Simulation summary

Task: estimate the DFT-PBEsol result for orthorhombic CoMo5Nb6(001) surface (space group Immm) (20.2 Å thick film).
Answer: density of states within about 0.2 eV of the Fermi level 0.814 states/eV per atom

Task: estimate the DFT-PBEsol result for Ba2FeGe2O7 (space group P-421m).
Answer: computed widest gap near the Fermi level 1.046 eV and computed gap between filled and empty levels 0.000 eV

Task: estimate the SevenNet-0 (machine-learned potential) result for a neutral niobium-on-vanadium antisite (Nb_V) in hexagonal VNb2TaN4 (space group P-6m2) (32-atom supercell, referenced to the pure elements).
Answer: formation energy -0.47 eV

Task: estimate the DFT-r2SCAN result for monoclinic Y6C2PS3 (space group C2/m).
Answer: lattice constant a 6.603 Å, lattice constant b 11.43 Å, lattice constant c 6.754 Å, density 4.720 g/cm³, mean distance to the nearest neighbour 2.614 Å and β of the conventional cell 109.1 °

Task: estimate the DFT-r2SCAN result for tetragonal Al8Ga6Ba4SiGe (space group I-42m).
Answer: density 4.714 g/cm³, mean distance to the nearest neighbour 2.817 Å, lattice constant a 6.486 Å, lattice constant c 21.51 Å, mean distance from Ge to its 4 nearest neighbours 2.675 Å and mean distance from Si to its 4 nearest neighbours 2.618 Å

Q: What does SG4 give for tetragonal Mo5NbTa2(100) surface (space group I4/mmm) (11.2 Å thick film)?
A: The work function is 4.48 eV.

Task: estimate the PET-OMat-S (machine-learned potential) result for MgPbGeSnSe4 (space group Imma).
Answer: bulk modulus 51 GPa

Task: estimate the DFT-PBEsol result for rhombohedral Co4PtCu3O8 (space group R-3m).
Answer: computed band gap 0.00 eV

Task: estimate the DFT-r2SCAN result for tetragonal BeCN2(110) surface (space group I-42d) (13.6 Å thick film).
Answer: ionization energy 6.80 eV

Task: estimate the HISS result for orthorhombic VRbSe2 (space group Fddd).
Answer: largest spin moment on one atom 1.906 μB

Task: estimate the DFT-PBEsol result for W substituting for Hg in cinnabar (HgS) (space group P3221) (1 in 12).
Answer: net spin moment of the cell 2.032 μB and largest spin moment on one atom 1.680 μB

Q: What does HISS give for monoclinic Mo5S7SeTe2 (space group Cm)?
A: The computed smallest direct gap is 2.015 eV and the hole mass (harmonic mean over directions) is 0.834 m_e.

Q: What does DFT-r2SCAN give for a neutral rhodium-site vacancy (V_Rh) (7-fold site) in monoclinic Au2Rh7La3 (space group C2/m) (cell size N_atoms = 36)?
A: The mean outward shift of the defect site's first shell of neighbours is -0.007 Å and the largest shift of a host atom is 0.192 Å.

Task: estimate the DFT-r2SCAN result for monoclinic Ag2Au5Pd2 (space group C2/m).
Answer: shortest distance between two atoms 2.810 Å

Q: What does DFT-HSE06 give for a neutral ruthenium-site vacancy (V_Ru) (next to 6 Ru, 7 Sc and 1 Ti) in orthorhombic Ru6TiSc5 (space group Cmmm) (cell size N_atoms = 36)?
A: The density of states within about 0.4 eV of the Fermi level is 0.475 states/eV per atom.

Task: estimate the r²SCAN+SOC result for the (010) surface of Cu2SnTe3 (space group Imm2) (6.4 Å film).
Answer: electron affinity 4.68 eV

Task: estimate the MACE-MPA-0 (machine-learned potential) result for monoclinic IrV9(100) surface (space group C2/m) (6.0 Å thick film).
Answer: surface energy 3.01 J/m²

Task: estimate the DFT-HSE06 result for rhombohedral AlCoLa2O6(11-20) surface (space group R-3) (5.4 Å thick film).
Answer: mean distance to the nearest neighbour 1.932 Å, distance between the film's outermost nuclei 4.829 Å and shortest distance between two atoms 1.784 Å

Task: estimate the DFT-PBEsol result for a thin (110)-oriented layer of RhMnTiGe (approximately 13 Å thick).
Answer: lattice constant a 4.179 Å, lattice constant b 5.910 Å, mean distance to the nearest neighbour 2.520 Å and height between the outermost atoms 10.73 Å

Q: What does MACE-MPA-0 (machine-learned potential) give for hexagonal AlNbTi (space group P63/mmc)?
A: The formation energy is -0.32 eV per atom.

Task: estimate the DFT-r2SCAN result for orthorhombic K4Ag2SbBi (space group Amm2).
Answer: formation energy -0.47 eV per atom

Task: estimate the DFT-PBEsol result for the (010) surface of Ag2Al (space group Cm) (8.7 Å film).
Answer: work function 4.31 eV

Task: estimate the WC result for the (101) surface of NaAlH4 (space group I41/a) (13.5 Å film) (remark: doubtful: it includes the strain energy of another functional's geometry).
Answer: surface energy 0.26 J/m²

Q: What does DFT-r2SCAN give for a neutral lead-on-selenium antisite (Pb_Se) in tetragonal Pb7S5Se2 (space group I4/mmm) (cell size N_atoms = 28)?
A: The mean outward shift of the defect site's first shell of neighbours is 0.060 Å and the largest shift of a host atom is 0.346 Å.

Task: estimate the DFT-r2SCAN result for boron at the carbon position (B_C) in tetragonal FeHgC4N4S4 (space group I-4) (12.5% B-doped).
Answer: lattice constant a 11.15 Å, lattice constant c 4.613 Å, mean distance from the doped site to its nearest neighbour 1.286 Å and change in volume per atom 1.395 %

Q: What does sX-LDA give for orthorhombic HfAg2BaSe4 (space group I222)?
A: The computed band gap is 1.47 eV.

Q: What does AM05 give for cubic PtCuSb(110) surface (space group F-43m) (8.6 Å thick film)?
A: The work function is 4.72 eV.

Task: estimate the DFT-r2SCAN result for rhombohedral AlRu4Ta2Ti (space group R-3m).
Answer: volume 14.8 Å³ per atom

Task: estimate the DFT (LDA) result for orthorhombic Sn3Mg4(100) surface (space group Immm) (8.1 Å thick film).
Answer: work function 3.79 eV

Task: estimate the DFT-PBEsol result for tetragonal Ga4Cr2Sc (space group I4/mmm).
Answer: density of states within about 0.2 eV of the Fermi level 0.615 states/eV per atom, spin polarisation near the Fermi level 0.65 %, shear modulus (Hill average) 83.85 GPa, Young's modulus (Hill average) 210.6 GPa, elastic constant C11 230.6 GPa and elastic constant C12 137.6 GPa

Task: estimate the DFT-HSE06 result for the (110) surface of V5Mo3 (space group P4/mmm) (10.7 Å film).
Answer: work function 4.77 eV

Q: What does EAM (force field) give for triclinic PdTa4 (space group P-1)?
A: The bulk modulus is 176 GPa.